Simulation summary

Crystal; Symmetry; Theory; Remark; Magnetic moment per atom [Bohr magnetons per atom]
LiFeAsO4; Pc; r²SCAN+U; the magnetic order is undecided; 0.00
MnFe6Ni; #187; DFT (r2SCAN); -; 1.64
Zn2(SeO3)(SeO4); #1; DFT (r2SCAN); -; 0.00
Li6ZnV3O3H6F23; R3; hybrid DFT (HSE06); -; 0.00
MnMoF5; #15; r²SCAN+U; the magnetic order is undecided; 0.29
Zn4As2Se; #137; r²SCAN+rVV10; -; 0.00
TiNbSn2; #191; DFT (r2SCAN); the magnetic order is undecided; 0.23
Cu2CoSe3; #12; r²SCAN+rVV10; -; 0.00
Zr18Mo8NiSi; #187; DFT (r2SCAN); -; 0.00
BaLa3O3; #156; DFT (r2SCAN); the magnetic order is undecided; 0.10
Cd2GeTe4; #82; HSE06+D3; -; 0.00
B13As3; #1; r²SCAN+rVV10; -; 0.00